r2SCAN gives the (10-1) surface of Na2GaAlSn4 (P21) an E_vac − E_VBM of 4.06 eV.
r2SCAN predicts that a (110) slab of CsMgBi (P213, No. 198) has an E_vac − E_VBM of 2.56 eV.